Calculated properties

Compound; Symmetry; Case; Functional; Remark; Result
beta-Ga2O3; No. 12; H–Be defect pair (H_i–Be_Ga), charge +1, spin 1/2, on the Ga site with 4 O at a mean 1.84 Å, about C1 symmetry, nucleus: Ga with 4 O at 1.82 to 1.87 Å, 3.36 Å from the atom with the most spin; hybrid DFT (HSE06); the isotropic part lacks core polarization; "Fermi contact term for ⁶⁹Ga -26.1 MHz; b(⁶⁹Ga) (axial hf term, A∥ = a + 2b) 0.45 MHz"
hydroxylated rutile SnO2(110), with 4.7 terminal OH and 4.7 bridging OH per nm²; -; ordered monolayer of the aminosilane C12H29NSi (O-H* + R-SiMe2(NMe2) → O-SiMe2R* + HNMe2, R = octyl); optB88-vdW on rev-vdW-DF2 geometries; "not checked against measurements; sensitive to the slab's thickness; a small difference, which magnifies errors"; grafting energy per additional molecule between grafting densities of 2.33 and 3.11 nm⁻² (negative = favourable) 0.5 eV